First-principles data

Within r²SCAN+rVV10, a ferroelectric o-phase (Pca21) Hf$_{0.5}$Zr$_{0.5}$O$_2$ (001) layer between two grounded Mo (110) contacts (8 cation planes thick, ordered alloy, bcc Mo strained to fit the film, abrupt single-domain model, polarization counted from cubic fluorite, with Pt in place of the metal of the electrode's first plane at its top interface, polarized away from the top interface, at the interface that the polarization points toward) (remark: not checked against measurements; an electrode reconstructed; the film reconstructed here) is found to have an areal density of contacts from the film's O to the electrode's Mo of 11.4 per nm², a shortest length of contacts from the film's O to the electrode's Mo of 2.10 Å, a mean length of contacts from the film's O to the electrode's Mo of 2.17 Å, an areal density of contacts from the film's Hf to the electrode's Mo of 13.9 per nm², a shortest length of contacts from the film's Hf to the electrode's Mo of 2.80 Å and a mean length of contacts from the film's Hf to the electrode's Mo of 3.30 Å.
a ferroelectric o-phase (Pca21) ZrO$_2$ (001) layer between two grounded Mo (110) contacts (8 cation planes thick, bcc Mo strained to fit the film, abrupt single-domain model, polarization counted from cubic fluorite, with 1/2 H added for each outermost cation at its top interface, polarized toward the top interface, at the interface that the polarization points away from) was studied in r²SCAN+rVV10 (remark: not checked against measurements), where its areal density of contacts from the film's O to the electrode's Mo equals 18.8 per nm², its shortest length of contacts from the film's O to the electrode's Mo equals 2.06 Å, its mean length of contacts from the film's O to the electrode's Mo equals 2.18 Å, its areal density of contacts from the film's Zr to the electrode's Mo equals 26.3 per nm², its shortest length of contacts from the film's Zr to the electrode's Mo equals 2.94 Å and its mean length of contacts from the film's Zr to the electrode's Mo equals 3.41 Å.